Computed values

Crystal	Case	Theory	Remark	Average length of the bonds to indium [Å]	Shortest In–X bond (X = any bonded atom) [Å]	Effective CN of In atoms	Maximum displacement of indium atoms from their ideal sites [Å]	Maximum displacement of oxygen atoms from their ideal sites [Å]
BaZrO3 (perovskite, 8 f.u.) with 1 In-for-Zr and 1 Nb-for-Zr substitutions	lowest-energy configuration found, relaxed to zero stress, space group P-1	r2SCAN+rVV10	not checked against measurements; its symmetry isn't settled	2.151	2.121	5.9	0.00	0.14